First-principles data

Q: What does ωB97M-V//r2SCAN+rVV10 give for the etch step (*O)2SiF2 + HF(g) + NH3(g) → (*O)SiF3 + *OH + NH3(g) (HF breaking the Si-O back bond, with NH3 as the proton's relay; once the site has reacted with 1 HF) on α-cristobalite SiO2(101) with 4.9 single silanols per nm² (1.63 nm² cell) (remark: not checked against measurements)?
A: The reaction energy from the separated reactants to the separated products is -0.35 eV, the ΔE (separated reactants → separated products, best site) is -0.43 eV, the reaction energy to the adsorbed products, referenced to the separated reactants, excluding desorption is -1.02 eV and the product desorption energy is 0.68 eV.

Task: estimate the HSE06 on r2SCAN geometries result for a Ga atom (bonded to 4 O; 3.05 Å from the defect) at an O vacancy holding one H (charge -1; as H on metal; the missing O was bonded to 2 Ga and 1 Zn; nearest metals Ga at 1.5 Å, Ga at 1.7 Å, Zn at 2.3 Å, Ga at 3.2 Å and Ga at 3.3 Å) in a-In–Ga–Zn–O with cation ratio In:Ga:Zn = 1:3:2 (remark: such values missed their lab check; a learned potential made the glass; metals trap two of the electrons, and in HSE06 such forms are almost never as stable as charge +1).
Answer: gallium-71 quadrupolar coupling C_Q -20.8 MHz

Task: estimate the DFT-r2SCAN result for an aluminum atom occupying a gallium lattice site paired with the oxygen vacancy in monoclinic gallium sesquioxide (on the O site with 3 Ga neighbours at a mean 1.91 Å and the Ga site with 6 O neighbours at a mean 2.00 Å, net spin 0 μB at charge +2 and 1 μB at charge +1, in a metastable form at charge +2) (remark: one charge is never the lowest (negative U); the pair isn't bound at some charges; the host also self-traps holes; such energies were too low in their lab check).
Answer: photon energy of vertical emission on hole capture at charge +1, if radiative 0.49 eV

Task: estimate the transition-state theory on r2SCAN+rVV10 result for the reaction Si-O + NH3 → Si-NH2 + H-O of one molecule with one Si-O bond in non-crystalline Hf2Si2O5N2 (at one 1.65 Å bond picked as typical, with the attacked Si bonded to 2 O and 2 N, and the leaving O to 1 Si and 2 Hf at angles of 85° and 133° to the bond) (remark: not checked against measurements; a learned potential made the glass; other bonds change too; the highest of 2 saddles; includes the molecule's move from another atom, where it may react more easily; a higher saddle may lie on the way; no tunnelling or back reaction).
Answer: pre-exponential factor including the ZPE term at 25 °C (log10 of the value in s⁻¹) 14.6, pre-exponential factor including the ZPE term at 400 °C (log10 of the value in s⁻¹) 13.8 and pre-exponential factor including the ZPE term at 900 °C (log10 of the value in s⁻¹) 13.6